Calculated properties

According to DFT-LDA, SnSrBa in F-43m has a calculated smallest direct gap of 0.197 eV.

At the DD-RSH-CAM+SOC level, Ba3P2O2Se6 in P-3m1 (-0.75% biaxial strain in the (0001) plane) shows a calculated smallest direct gap of 2.550 eV.

At the HSE06 hybrid DFT level, Pb3ZnSTe3 in R3m (on the lattice of Pb3CdSTe3) (remark: doubtful: the cells may differ in a second way, such as a distortion that only some of them made, so their differences needn't come from the stated change) shows a calculated smallest direct gap of 1.065 eV.

According to TASK, HfAg3NaS4 in P-43m (+3.38% shear strain between [001] and [110]) has a calculated smallest direct gap of 3.195 eV.

Experiment gives ZnS (sphalerite, F-43m) a band gap of 3.8 eV (p-type). According to HSE06 hybrid DFT, zincblende zinc(II) sulfide in F-43m (+3% shear strain between [110] and [001]) has a calculated smallest direct gap of 3.294 eV.

According to B3PW91, AgCuMgSnTe4 in I-4 (+2% uniaxial strain along [001], other dimensions held) has a calculated smallest direct gap of 1.060 eV.

At the DFT (PBEsol) level, ZrRhSb in F-43m shows a calculated smallest direct gap of 2.105 eV.

At the HISS level, Ag2CuSbTe4 in I-42m (remark: doubtful) shows a calculated smallest direct gap of 0.337 eV.

According to HSE06 hybrid DFT, SnTi2Ca2SiO10 in C2 (+2.25% biaxial strain in the (010) plane, other dimensions held) has a calculated smallest direct gap of 4.372 eV, an E_strained − E_unstrained of 9.291 meV per atom and an average in-plane stress (σ_xx + σ_yy)/2 (tensile > 0) of 5.072 GPa.

According to BEEF-vdW, Al3GaP3Sb in Amm2 has a calculated smallest direct gap of 0.683 eV.

At the HSE06 hybrid DFT level, Cd2YPO6 in R-3 shows a calculated smallest direct gap of 3.668 eV.

According to r2SCAN meta-GGA, Sr3ZnO4 in Cmmm has a calculated smallest direct gap of 2.475 eV.